DFT results

We ran transition-state theory on rev-vdW-DF2//r2SCAN+rVV10 on the reaction Ru(PhEt)(Et-chd) → Ru(PhEt)* + Et-chd* (Ru(PhEt)(Et-chd) = (1-ethyl-1,4-cyclohexadiene)(ethylbenzene)ruthenium) at a full inhibitor layer of butanethiol (bound by BuSH → C4H9S* + ½ H2; 6.1 per nm²) on clean Cu(111) (1.48 nm² cell, gas at 10 Pa) (remark: not checked against measurements; a structure isn't fully relaxed; a surface atom is drawn up, over an unknown barrier; from a constrained structure, not a true saddle; its electronic state is in doubt; with estimated vibrations) and found that its log10 of the rate constant of the reaction from the adsorbed state in s⁻¹ (250 °C) is -29.0.
We ran transition-state theory on ωB97M-V//r2SCAN+rVV10 on the reaction [C8H17S]* + HfCp(NMe2)3 → NMe2* + [C8H17S]Hf(C5H5)(NMe2)2 (HfCp(NMe2)3 = (cyclopentadienyl)tris(dimethylamido)hafnium) at a full inhibitor layer of 1-octanethiol (bound by OctSH + OH* → C8H17S* + H2O; 4.2 per nm²), less one molecule per cell, on a-HfO₂ with a surface OH coverage of 6.7 per nm² (1.19 nm² cell, gas at 10 Pa) (remark: not checked against measurements; from a constrained structure, not a true saddle; one patch of a glass that a learned potential made; the separated products may be too high; with estimated vibrations) and found that its log10 of the net rate per site in s⁻¹, ignoring competing reactions (150 °C) is -7.9, its log10 of the net rate per site in s⁻¹, ignoring competing reactions (250 °C) is -7.8 and its log10 of the net rate per site in s⁻¹, ignoring competing reactions (350 °C) is -7.7.